First-principles data

1. Ti5Si3 [P63/mcm], H trapped at a vacancy of Si, H next to 3 Ti: r2SCAN meta-GGA vibrational energy ħω of H in the fixed host (lowest of three modes) 85 meV, vibrational energy ħω of H in the fixed host (middle of three modes) 147 meV, vibrational energy ħω of H in the fixed host (highest of three modes) 149 meV
2. niobium disilicide [#180], V_Nb–H complex, H coordination: 2 Si + 1 Nb: r2SCAN meta-GGA vibrational energy ħω of H in the fixed host (lowest of three modes) 90 meV, vibrational energy ħω of H in the fixed host (middle of three modes) 101 meV, vibrational energy ħω of H in the fixed host (highest of three modes) 169 meV